Simulation summary

[r2SCAN+U] monoclinic Ba₂CuSi₂O₇: formation energy from the elements = -2.9 eV atom⁻¹